| formula | space group | case | functional | result |
|---|---|---|---|---|
| tetragonal Ta7Pt | I4/mmm | - | MS1 | volume 17 Å³/atom |
| AgCuMgSnTe4 | I-4 | - | MACE-MPA-0 (machine-learned potential) | lowest optical phonon at the zone centre (negative if imaginary) 38.62 cm⁻¹ |
| hexagonal Sc2Sn | P63/mmc | lattice fixed to that of Ti2Sn | DFT-HSE06 | density of states within about 0.2 eV of the Fermi level 0.863 states/eV per atom |
| Ca2IrGaN | P4/mmm | - | vdW-DF-cx | volume 19 Å³/atom |